{"formula": "monoclinic V₂GaO₆", "sg": "Cm", "xc": "G₀W₀@HSE06", "least direct gap within one spin by G0W0 from HSE06 [eV]": 2.26, "splitting of the conduction edge between the spins by G0W0 from HSE06 [eV]": 0.00, "band gap by G0W0 from HSE06 [eV]": 2.21, "splitting of the valence edge between the spins by G0W0 from HSE06 [eV]": 2.26}
{"formula": "monoclinic NbLi₄O₅", "sg": "C2/c", "xc": "G₀W₀@HSE06", "least direct gap within one spin by G0W0 from HSE06 [eV]": 4.00, "splitting of the conduction edge between the spins by G0W0 from HSE06 [eV]": 2.82, "band gap by G0W0 from HSE06 [eV]": 4.00, "splitting of the valence edge between the spins by G0W0 from HSE06 [eV]": 0.00}